Computed values

Li2BaMg2Ge2 (R-3m), r2SCAN structure
functional: HSE06
remark: its Fermi surface is small, so slight doping could change this greatly
Fermi velocity averaged over the Fermi surface: 2.53 ×10⁵ m/s

clean Si(001)-2×1 with its outermost two layers replaced by Ge, reaction AsH3(g) → AsH2* + H* (dissociative adsorption) at the two atoms of one dimer (bare Ge and bare Ge), cell cross-section 2.36 nm² parallel to the surface
functional: r²SCAN+rVV10
remark: this method missed its lab check on barriers
ΔE‡ (from the adsorbed state): 0.79 eV
ETS relative to separated reactants: -0.05 eV
reverse barrier: 1.69 eV

an adlayer of atomic Br on Si-terminated Mo5Si3(110), 1.01 nm² cell
functional: r²SCAN+rVV10//rev-vdW-DF2
remark: not checked against measurements; the surface itself rearranges; at best metastable in rev-vdW-DF2
average formation energy per adsorbate with respect to Br2 gas, 10.9 adsorbates/nm²: -1.15 eV

gas-phase reaction Ru(EtCp)2 + C6H5OH → Ru(OC6H5)(EtCp) + EtCpH, second reactant: a molecular model of a phenolic hydroxyl; surface modeled: an oxidised carbon mask, or a resist; EtCpH: 1-ethylcyclopentadiene
functional: PW6B95-D3(BJ)//ωB97X-D3(BJ)
remark: not checked against measurements; the new group bends back onto the metal, which a surface may not allow
ΔHr(T = 298 K): 225.2 kJ/mol

hydroxylated hexagonal La2O3(0001) surface with 10.0 OH/nm², reaction O-Hf(NEtMe)3* + H2O → O-Hf(NEtMe)2(OH)* + HNEtMe (co-reactant's ligand exchange; following O-H* + Hf(NEtMe)4 → O-Hf(NEtMe)3* + HNEtMe; the grafted Hf is bonded to one O and one OH of the surface), cell cross-section 1.20 nm² parallel to the surface
functional: transition-state theory on rev-vdW-DF2//r²SCAN+rVV10
remark: r2SCAN+rVV10 missed its lab check on barriers; the barrier may be largely the molecule's release from another site
log10 of the surface reaction rate constant in s⁻¹, starting from the adsorbed state, at 100 °C: 9.3
log10 of the surface reaction rate constant in s⁻¹, starting from the adsorbed state, at 200 °C: 10.1
log10 of the surface reaction rate constant in s⁻¹, starting from the adsorbed state, at 300 °C: 10.6
log10 of the surface reaction rate constant in s⁻¹, starting from the adsorbed state, at 400 °C: 10.9

reaction [Al(H2O)6]³⁺ + C2O4²⁻ ⇌ [Al(C2O4)(H2O)4]⁺ + 2 H2O in aqueous solution, ligand, in any protonation state: oxalate
functional: ωB97M-V/SMD//B3LYP-D4 with 12 explicit outer waters plus a DLPNO-CCSD(T) correction found without them
remark: the same calculation in ωB97M-V/SMD missed its lab check; the method's mean absolute error on like measurements is 2.3 log units
log10 of the complex formation constant at 25 °C: 13.9

bond-breaking attack by aqueous HF2⁻, with NH4⁺ present, on the Si–O bond of the low-k SiOCH model cluster Si(CH3)(OH)2–OSiH3, 3 additional explicit water molecules, 1 M preassociated etchant, associative pathway
functional: ωB97M-V/SMD//B3LYP-D4
remark: this method missed its lab check
gas-phase electronic term ΔE‡_gas of the Gibbs energy of activation at 25 °C: -22.9 kJ/mol
continuum solvation correction ΔΔG_solv to the free-energy barrier at 25 °C: 17.0 kJ/mol
zero-point vibrational energy (ZPVE) contribution to the Gibbs energy of activation at 25 °C: 19.4 kJ/mol
thermal enthalpy term ΔH‡_therm of the Gibbs energy of activation at 25 °C: -7.1 kJ/mol
entropy term (-TΔS) of the free energy barrier at 25 °C: 66.8 kJ/mol

one added water molecule (whole or as two hydroxyls) in amorphous In-Ga-Zn oxide (In:Ga:Zn = 2:1:3), at a site beside a void where it rests at charge 0 as two hydroxyls, with O bonded to Zn at 2.01 Å, In at 2.18 Å, In at 2.30 Å, and O bonded to Zn at 1.92 Å, In at 2.13 Å, Fermi level at the conduction band minimum, against water vapour
functional: r²SCAN
remark: a learned potential made the glass; not checked against measurements, and a related check on crystals missed; without dispersion; one site in one model
formation energy of the defect in the 0 charge state: -1.07 eV

Al7BN8 (Cm), W on Al's site, an ordered alloy, on the 4b site with 4 N neighbours at a mean 1.90 Å, with the pure elements as reservoirs
functional: HSE06
remark: a hybrid suits this metal reservoir poorly; not checked against measurements
E_form at the VBM (q = -1): 9.57 eV
E_form at the VBM (q = -2): 14.12 eV

gas-phase electron-impact dissociative ionization InHBr + e⁻ → H⁺ + InBr + 2e⁻
functional: CCSD(T)//ωB97X-D3(BJ)
remark: not checked against measurements
Eth (thermochemical, 0 K): 14.35 eV

4H-SiC, Cd dopant on a Si site, ground-state configuration in each charge state
functional: HSE06
remark: not checked against measurements
formation energy change ΔE_form of the defect in charge state 0 for a -1.5% hydrostatic change in cell volume: 225 meV
formation energy change ΔE_form of the defect in charge state 0 for a +1.5% hydrostatic change in cell volume: -221 meV
formation energy at -2% (001) biaxial strain relative to the unstrained crystal, q = 0: 378 meV
formation energy at +2% (001) biaxial strain relative to the unstrained crystal, q = 0: -413 meV
change in defect formation energy at -1% strain under uniaxial stress along [100] for charge state 0, most favorable orientation: 73 meV
change in defect formation energy at +1% strain under uniaxial stress along [100] for charge state 0, most favorable orientation: -84 meV

a single W adatom on Ta(110) under 1.5% of biaxial compression
functional: r²SCAN+rVV10
remark: not checked against measurements
lowest hopping diffusion barrier: 0.732 eV